Crystal & Symmetry & System & Theory & Remark & Result \\
\hline
GaAlSb$_{2}$ & No. 115 & Co$_{\mathrm{Ga}}$ defect, atomically ordered alloy & r2SCAN+rVV10 with HSE06 band edges & this method missed its lab check & highest stable charge 0.00 e; lowest stable charge -1 e \\
GaAl$_{3}$P$_{4}$ & No. 215 & Pd$_{\mathrm{Al}}$ defect, atomically ordered alloy & r2SCAN with HSE06 band edges & a charge may not be stable & highest stable charge 2 e \\